Computed values

Mo3InTe3 [P63/m]; DFT (LDA); lattice parameter a: 9.215 Å; lattice parameter c: 4.534 Å; ρ: 7.823 g/cm^3; mean nearest-neighbour (NN) spacing: 2.804 Å; vs experiment: a = 9.326, c = 4.59 Å (Tl2Mo6Se6 type, powder, X-ray diffraction)
trigonal ordered In0.75Ga0.25Se0.75S0.25 [P3m1, trigonal], -4.5% biaxial strain in the (0001) plane, other dimensions held; B3LYP; calculated energy gap: 2.30 eV
orthorhombic Ga2MgGeN4 [Pmm2, orthorhombic], +2% biaxial strain in the (001) plane, other dimensions held; PET-MAD-S 1.6 (machine-learned potential); softest optical mode frequency at q = 0 (negative if unstable): 147.1 cm⁻¹
Si [Pm-3m]; PBE+D3(BJ); near-Fermi-level density of states (DOS, window half-width ≈ 0.2 eV): 0.407 states/eV per atom; average band velocity magnitude at EF: 13.23 10⁵ m/s
rhombohedral Ta3W4 intermetallic [R3, rhombohedral]; DFT (PBE); heat of formation: -0.06 eV atom⁻¹
monoclinic HfSSe [C2/m, monoclinic]; PBE+D3(BJ); heat of formation: -1.51 eV atom⁻¹
1T-PtSe2 [P-3m1, trigonal]; PBE+D3(BJ); ρ: 9.918 g/cm^3; mean nearest-neighbour (NN) spacing: 2.527 Å; lattice parameter a: 3.773 Å; lattice parameter c: 4.794 Å; average Se-site bond length (3 nearest neighbors): 2.527 Å; vs experiment: density 9.53 g/cm³, a = 3.728, c = 5.081 Å (Cd(OH)2 type, 293 K, X-ray powder diffraction)
VMoO5, sheet, +2% uniaxial strain in its plane, at right angles to a shortest lattice vector, other dimensions held; DFT (r2SCAN) (remark: doubtful); largest atomic spin magnetic moment: 0.622 μB
tetragonal lithium copper indium selenide LiCuIn2Se4 [I-4, tetragonal]; DFT (PBEsol); directionally averaged hole effective mass (harmonic mean): 0.217 m_e
tetragonal cadmium gallium aluminum selenide CdGaAlSe4 [I-4, tetragonal]; DFT (LDA); atomic volume: 24.6 Å³ per atom
Cd5S4Se [R3m], -1.6% biaxial strain in the (10-10) plane; DFT (PBEsol) (remark: doubtful: the differences between the cells may be largely numerical noise or rounding); CBM effective mass: 0.10 m_e
FeCo2NiB2 [Cm]; DFT (PBEsol); atomic volume: 8.5 Å³ per atom
cubic calcium titanium lead oxide Ca2TiPbO6 [Fm-3m, cubic]; SCAN; calculated energy gap: 2.36 eV
AlTaO4 [I41md], -1.5% biaxial strain in the (001) plane; DFT (PBE); lattice parameter a: 6.436 Å; lattice parameter c: 6.019 Å; ρ: 7.244 g/cm^3; mean nearest-neighbour (NN) spacing: 1.912 Å; shortest O–X distance (X in the first shell): 1.895 Å; maximum distance from O to its first-shell neighbors: 2.065 Å; vs experiment: unstrained AlTaO4 (alumotantite, Pbcn): density 7.47 g/cm³
trigonal Al2GaN2Sb [P3m1, trigonal]; PET-OMat-S (machine-learned potential); atomic volume: 16.1 Å³ per atom
SnSiO4 [Cmmm]; DFT (PBE); softest optical mode frequency at q = 0 (negative if unstable): 142.2 cm⁻¹; average ε∞: 4.152; static refractive index n(0) averaged over directions: 2.038